First-principles data

compound; system; theory; remark; summed infrared intensity of their stretches (before the step, field normal to the surface) [km/mol]
hydroxylated monoclinic ZrO2(-111), with 4.5 bridging OH per nm²; those unreacted O-H bonds that were held in place (3 per cell) around the step O-H* + O-HfCl3* → (O)2HfCl2* + HCl (earlier: HfCl4 binds at O-H and loses Cl as HCl), 1.3 nm² cell; finite-field PBEsol; "not checked against measurements; each bond is taken as a local mode"; 38
aminated monoclinic HfO2(001) with 3.8 bridging NH2 and 3.8 bridging OH per nm²; those unreacted O-H bonds that were held in place (1 per cell) around the step N-H* + MoO2Cl2 → N-MoO2Cl* + HCl, simulation cell of 1.1 nm²; finite-field PBEsol; "not checked against measurements; each bond is taken as a local mode"; 1
α-cristobalite SiO2(101) with a single-silanol density of 4.9 nm⁻²; those unreacted O-H bonds that were held in place (3 per cell) around the step O-SiMe3* + HfCl4 → O-HfCl3* + SiMe3Cl (earlier: SiMe3(NMe2) binds at O-H and loses NMe2 as HNMe2), simulation cell of 1.6 nm²; finite-field PBEsol; "not checked against measurements; each bond is taken as a local mode"; 24
β-Si3N4(0001) (OH: 6.0 nm⁻², NH: 6.0 nm⁻²); those unreacted N-H bonds that were held in place (8 per cell) around the step O-H* + SiMe3(NMe2) → O-SiMe3* + HNMe2, simulation cell of 1.5 nm²; finite-field PBEsol; "not checked against measurements; each bond is taken as a local mode"; 105
silicon (100)-(2×1) surface with one NH2 group and one hydrogen atom per dimer and the groups lined up on one side of the row; those unreacted Si-H bonds that were held in place (3 per cell) around the step N-H* + Hf(NEtMe)4 → N-Hf(NEtMe)3* + HNEtMe, simulation cell of 1.2 nm²; finite-field PBEsol; "not checked against measurements; each bond is taken as a local mode"; 52
(0001)-oriented α-Al2O3 with a hydroxylated surface (15.3 bridging OH sites/nm²); those unreacted O-H bonds that were held in place (16 per cell) around the step O-SiMe3* + AlMe3 → O-AlMe2* + SiMe4 (earlier: SiMe3(NMe2) binds at O-H and loses NMe2 as HNMe2), simulation cell of 1.4 nm²; finite-field PBEsol; "not checked against measurements; each bond is taken as a local mode"; 69